* triclinic Ca7 La5 O24 Os4 (P1): r²SCAN (remark: the magnetic order is undecided) max. atomic moment 1.37 μ_B, saturation magnetization 0.02 T, E(lowest non-FM order) − E(FM) -9.3 meV per magnetic atom
* tetragonal Cu2 Ru1 Se4 Si1 (I-42m): HSE (remark: the magnetic order is undecided) max. atomic moment 2.58 μ_B, saturation magnetization 0.00 T
* rhombohedral O1 Sc3 (R-3m): r²SCAN (remark: the magnetic order is undecided) max. atomic moment 0.44 μ_B, saturation magnetization 0.05 T, magnitude of the spin polarization at the Fermi level 14 %, E(lowest non-FM order) − E(FM) -2.7 meV per magnetic atom
* orthorhombic F7 Ni2 Tl3 (Cmmm): r2SCAN+U+rVV10 max. atomic moment 1.73 μ_B, saturation magnetization 0.00 T, E(lowest non-FM order) − E(FM) -55 meV per magnetic atom
* monoclinic Ge1 Mg35 Mn4 O40 (Cm): r2SCAN+U max. atomic moment 4.22 μ_B, E(lowest non-FM order) − E(FM) -23 meV per magnetic atom
* triclinic Gd1 O12 Sc3 Y2 (P1): r²SCAN (remark: the magnetic order is undecided) max. atomic moment 6.84 μ_B, saturation magnetization 0.38 T, E(lowest non-FM order) − E(FM) 0.0 meV per magnetic atom
* KBa4Hf5N10 (P4/n): r²SCAN (remark: the magnetic order is undecided) max. atomic moment 0.08 μ_B, saturation magnetization 0.02 T, magnitude of the spin polarization at the Fermi level 23 %, E(lowest non-FM order) − E(FM) 0.0 meV per magnetic atom
* cubic Cu6 In1 O8 (Fm-3m): r²SCAN max. atomic moment 0.54 μ_B, saturation magnetization 0.05 T, magnitude of the spin polarization at the Fermi level 4 %, E(lowest non-FM order) − E(FM) -44 meV per magnetic atom
* monoclinic B1 Co47 Ru1 Si23 (Pm): r²SCAN max. atomic moment 1.58 μ_B, saturation magnetization 0.59 T, magnitude of the spin polarization at the Fermi level 22 %, E(lowest non-FM order) − E(FM) 8 meV per magnetic atom
* AgNiF3 (Pnma): r²SCAN max. atomic moment 1.69 μ_B, saturation magnetization 0.00 T, E(lowest non-FM order) − E(FM) -80 meV per magnetic atom
* orthorhombic Co2 Ge1 Se1 (Pmc2_1): r2SCAN+rVV10 (remark: the magnetic order is undecided) max. atomic moment 1.27 μ_B, saturation magnetization 0.02 T, magnitude of the spin polarization at the Fermi level 26 %, E(lowest non-FM order) − E(FM) -37 meV per magnetic atom
* Ca7CuZn8O16 (Pmn21): r2SCANh (remark: the magnetic order is undecided) max. atomic moment 0.66 μ_B, saturation magnetization 0.03 T, E(lowest non-FM order) − E(FM) 2 meV per magnetic atom
* MgFe17Hg4Zn4 (P4/m): r²SCAN max. atomic moment 2.96 μ_B, saturation magnetization 1.50 T, magnitude of the spin polarization at the Fermi level 51 %, E(lowest non-FM order) − E(FM) 28 meV per magnetic atom
* hexagonal As3 Au3 Ca1 K2 (P6_3/mmc): r²SCAN (remark: the magnetic order is undecided) max. atomic moment 0.13 μ_B, saturation magnetization 0.02 T, magnitude of the spin polarization at the Fermi level 35 %
* tetragonal Al3 Co1 Ti2 (P-4m2): r²SCAN (remark: the magnetic order is undecided) max. atomic moment 1.25 μ_B, saturation magnetization 0.00 T, magnitude of the spin polarization at the Fermi level 0.00 %, E(lowest non-FM order) − E(FM) -3 meV per magnetic atom
* rhombohedral Ba3 Cr2 S6 (R-3c): r²SCAN max. atomic moment 2.78 μ_B, saturation magnetization 0.00 T, E(lowest non-FM order) − E(FM) -23.2 meV per magnetic atom
* rhombohedral C13 Hf11 Sc3 (R-3m): r²SCAN (remark: the magnetic order is undecided) max. atomic moment 0.02 μ_B, saturation magnetization 0.03 T, magnitude of the spin polarization at the Fermi level 25 %
* Mn5GeB2 (I4/mcm): revTPSS max. atomic moment 1.86 μ_B, saturation magnetization 1.24 T, magnitude of the spin polarization at the Fermi level 33 %, E(lowest non-FM order) − E(FM) 65 meV per magnetic atom
* rhombohedral Co1 Y1 (R-3m): r²SCAN max. atomic moment 1.61 μ_B, saturation magnetization 0.00 T, magnitude of the spin polarization at the Fermi level 0.00 %, E(lowest non-FM order) − E(FM) -33 meV per magnetic atom [lab value: Co1 Y1 (amorphous): saturation moment per atom = 0.3 μB (film, 4.2 K)]
* tetragonal La16 Ni8 O33 (I-4): r²SCAN max. atomic moment 1.53 μ_B, saturation magnetization 0.00 T, magnitude of the spin polarization at the Fermi level 3 %, E(lowest non-FM order) − E(FM) -22 meV per magnetic atom
* rhombohedral Al1 Fe1 W9 (R3m): r²SCAN max. atomic moment 2.63 μ_B, saturation magnetization 0.00 T, magnitude of the spin polarization at the Fermi level 0.00 %, E(lowest non-FM order) − E(FM) -198 meV per magnetic atom
* triclinic F32 Ge7 Hf3 Tc1 Ti1 (P1): r2SCAN+rVV10 (remark: the magnetic order is undecided) max. atomic moment 2.28 μ_B, saturation magnetization 0.09 T, E(lowest non-FM order) − E(FM) 0.0 meV per magnetic atom
* tetragonal gadolinium thiophosphate (GdPS4) (I4_1/acd): r²SCAN (remark: the magnetic order is undecided) max. atomic moment 6.99 μ_B, saturation magnetization 0.00 T, E(lowest non-FM order) − E(FM) -1 meV per magnetic atom
* orthorhombic Mg5 Mn2 O8 (Immm): r2SCAN+U max. atomic moment 4.20 μ_B, saturation magnetization 0.00 T, E(lowest non-FM order) − E(FM) -8 meV per magnetic atom